Calculated properties

* Ti2Co3 (I4/mmm), in the Fe2Co3 lattice: PBEsol+DMFT largest paramagnetic-state d-shell local moment at long times 0.351 μB, maximum instantaneous local moment of a d shell 1.619 μB, quasiparticle mass renormalization 1.634
* NaLaVO4 (P4/nmm), under uniaxial strain of -2.25% in the [001] direction: PBEsol+DMFT (remark: not the ground state) largest paramagnetic-state d-shell local moment at long times 0.986 μB, maximum instantaneous local moment of a d shell 1.577 μB
* YRh2PtB (P4/mmm): PBEsol+DMFT largest paramagnetic-state d-shell local moment at long times 0.000 μB, maximum instantaneous local moment of a d shell 1.189 μB
* DyRuAsO (P4/nmm), on the lattice of LaRuAsO: PBEsol+DMFT largest paramagnetic-state d-shell local moment at long times 0.087 μB, maximum instantaneous local moment of a d shell 1.484 μB, quasiparticle mass renormalization 1.160
* TiSiO4 (I41/a): PBEsol+DMFT largest paramagnetic-state d-shell local moment at long times 0.000 μB, maximum instantaneous local moment of a d shell 1.158 μB
* HfVS2Te2 (P-6m2), in the HfMoS2Te2 lattice: PBEsol+DMFT largest paramagnetic-state d-shell local moment at long times 0.760 μB, maximum instantaneous local moment of a d shell 1.991 μB, quasiparticle mass renormalization 1.655
* Li2VI3F (Immm): PBEsol+DMFT largest paramagnetic-state d-shell local moment at long times 2.978 μB, maximum instantaneous local moment of a d shell 3.039 μB
* FeGa2Te4 (P-42m): PBEsol+DMFT (remark: not the ground state) largest paramagnetic-state d-shell local moment at long times 3.033 μB, maximum instantaneous local moment of a d shell 3.118 μB
* YRu2P2 (I4/mmm), strained +1.12% in shear between [100] and [001]: PBEsol+DMFT largest paramagnetic-state d-shell local moment at long times 0.062 μB, maximum instantaneous local moment of a d shell 1.441 μB, quasiparticle mass renormalization 1.072
* Au10CoNi (I4/mmm): PBEsol+DMFT (remark: not the ground state) largest paramagnetic-state d-shell local moment at long times 1.793 μB, maximum instantaneous local moment of a d shell 1.927 μB
* NiAgTe (P4/nmm): PBEsol+DMFT largest paramagnetic-state d-shell local moment at long times 0.129 μB, maximum instantaneous local moment of a d shell 0.953 μB, quasiparticle mass renormalization 1.457
* Ti3Mg2 (R-3m), -2.4% (0001) biaxial strain: PBEsol+DMFT largest paramagnetic-state d-shell local moment at long times 0.619 μB, maximum instantaneous local moment of a d shell 1.836 μB, quasiparticle mass renormalization 1.478
* Ti2PdN (R-3m): PBEsol+DMFT largest paramagnetic-state d-shell local moment at long times 0.083 μB, maximum instantaneous local moment of a d shell 1.542 μB, quasiparticle mass renormalization 1.156
* CrCo4 (I4/m): PBEsol+DMFT largest paramagnetic-state d-shell local moment at long times 0.736 μB, maximum instantaneous local moment of a d shell 2.295 μB, quasiparticle mass renormalization 1.951
* NbAg4 (I4/m): PBEsol+DMFT largest paramagnetic-state d-shell local moment at long times 0.879 μB, maximum instantaneous local moment of a d shell 2.037 μB, quasiparticle mass renormalization 1.534
* D022 NbAl3 (I4/mmm): PBEsol+DMFT largest paramagnetic-state d-shell local moment at long times 0.048 μB, maximum instantaneous local moment of a d shell 1.700 μB, quasiparticle mass renormalization 1.084
* TiRu2Si (Fm-3m): PBEsol+DMFT largest paramagnetic-state d-shell local moment at long times 0.012 μB, maximum instantaneous local moment of a d shell 1.497 μB
* Sc2CoAg (P4/mmm), pressurized to 3 GPa: PBEsol+DMFT largest paramagnetic-state d-shell local moment at long times 0.397 μB, maximum instantaneous local moment of a d shell 1.473 μB, quasiparticle mass renormalization 1.388
* Ti3Fe6In2Ga (Immm): PBEsol+DMFT largest paramagnetic-state d-shell local moment at long times 0.535 μB, maximum instantaneous local moment of a d shell 1.804 μB, quasiparticle mass renormalization 1.663
* orthorhombic NiGe (Pnma), under uniaxial strain of -2% in the [001] direction: PBEsol+DMFT largest paramagnetic-state d-shell local moment at long times 0.040 μB, maximum instantaneous local moment of a d shell 0.984 μB, quasiparticle mass renormalization 1.155
* VFeSb (F-43m), at 2.5 GPa: PBEsol+DMFT largest paramagnetic-state d-shell local moment at long times 0.000 μB, maximum instantaneous local moment of a d shell 1.862 μB
* Co4GaAlSn2 (Pmmm): PBEsol+DMFT largest paramagnetic-state d-shell local moment at long times 0.371 μB, maximum instantaneous local moment of a d shell 1.377 μB, quasiparticle mass renormalization 1.718
* HfNbPtS6 (P3m1): PBEsol+DMFT largest paramagnetic-state d-shell local moment at long times 0.232 μB, maximum instantaneous local moment of a d shell 1.676 μB, quasiparticle mass renormalization 1.169
* TaNbCr4C4N2 (Imm2): PBEsol+DMFT largest paramagnetic-state d-shell local moment at long times 0.114 μB, maximum instantaneous local moment of a d shell 1.866 μB, quasiparticle mass renormalization 1.201